Simulation summary

crystal; symmetry; method; remark; formation energy [eV per atom]
SnTaHfSe6; P3m1, trigonal; r²SCAN+D3(BJ); -; -0.94
HgSnSeTe; P63mc; r²SCAN+rVV10; -; -0.14
Cu4IrTi; F-43m, cubic; HSE06; -; -0.13
RuOsLi2F12; C2, monoclinic; PBEsol; doubtful: a missing or small moment may come from starting with too little spin, or none; -1.98
InB3N3P; Amm2, orthorhombic; PBEsol; -; -0.33
Z-phase CrTaN; -; RPA@r²SCAN; -; -0.84
Bi2LaHg2Ag; P-3m1, trigonal; r2SCAN; -; -0.31
Y3C; R-3m, rhombohedral; rVV10; doubtful: it includes the strain energy of another functional's geometry; -0.19
Fe2MnScC; P4/mmm, tetragonal; OFR2; -; -0.16
Re2NbSe2Te4; P3m1, trigonal; LDA; doubtful: it includes the strain energy of another functional's geometry; -0.16
Sn2IrRhBa; P4/nmm, tetragonal; HSE06; doubtful: it includes the strain energy of another functional's geometry; -0.63
Ca2Cu3AlSn4; P-4m2; PBEsol; -; -0.35
Ag3Sr; Pmmn, orthorhombic; PBEsol; -; -0.17
RuLaSr2O6; P-1, triclinic; TM; doubtful: it includes the strain energy of another functional's geometry; -2.46
Ni3GeTe2; P63/mmc, hexagonal; PET-OMat-S (machine-learned potential); doubtful: it includes the strain energy of another functional's geometry; -0.27
Ag2SnSbSe4; P2/m; AM05; doubtful: it includes the strain energy of another functional's geometry; -0.23
W2Nb3; C2/m, monoclinic; HSE06; -; -0.04
Hg4PbS5; I4/mmm, tetragonal; PBEsol; -; -0.14
Mn2Cd2SSe3; P1, triclinic; PET-OMat-S+D3(BJ) (machine-learned potential); -; -0.52
Sn3Ta2Te10; P-3m1, trigonal; HSE06; doubtful: it includes the strain energy of another functional's geometry; -0.18
Lu5N3O3; Pmm2, orthorhombic; PBEsol; -; -2.31
SrCdPBr; R3m, rhombohedral; r2SCAN; -; -1.29
U2NiCdSn2; P-6m2; HSE06; doubtful: it includes the strain energy of another functional's geometry; -0.24
Ni4BaO8; R-3m, rhombohedral; r2SCAN; -; -1.37
NaYZn2Ga2; P-3m1; LDA; doubtful: it includes the strain energy of another functional's geometry; -0.34
SrAuBi; R3m; PET-MAD-S 1.6 (machine-learned potential); -; -0.81
SnHgMg2Se4; Pmm2, orthorhombic; PBEsol; -; -0.73
CoIr2Sc; P4/mmm, tetragonal; SevenNet-l3i5 (machine-learned potential); -; -0.43
Sn2Li2YCa; P-3m1, trigonal; vdW-DF2; doubtful: it includes the strain energy of another functional's geometry; -0.57
Bi3AgAs2Te2; P-4m2, tetragonal; r2SCAN; -; 0.10
Ta4O5; I4/m, tetragonal; RPA@r²SCAN; -; -1.85
IrCo7; P4/mmm, tetragonal; SevenNet-0 (machine-learned potential); -; 0.05